formula; system; functional; remark; binding energy (positive if bound) relative to 2 separate atoms of interstitial H 4.9 Å into the amorphous In2O3, Fermi level at the VBM of amorphous In2O3 [eV]; binding energy of 2 H atoms relative to separate interstitials 4.9 Å into amorphous In2O3 (positive if bound), Fermi level in the middle of the amorphous In2O3 band gap [eV]; dissociation energy into 2 separate interstitial H atoms 4.9 Å into amorphous In2O3 (positive if bound), Fermi level at the conduction band minimum of amorphous In2O3 [eV]
V_O with 2 added H near the a-HfO2/a-In2O3 interface; z = 6.5 Å into amorphous In2O3, with z = 0 at interface 1; DFT-r2SCAN; "one site in one model; a lower structure may be missing; the passivant doesn't stay bonded at the defect; a nearby site is lower; a lower state of another sort isn't counted; includes a wider rearrangement of the stack; an unsure charge correction; not checked against measurements"; 0.00; 0.00; 0.00